DFT-HSE06 predicts that BaAu2SiSe4 in I222 has a formation energy per atom of -0.86 eV/atom.
vdW-DF-C09 predicts that cubic inverse perovskite OSiSr3 has a formation energy per atom of -1.60 eV/atom.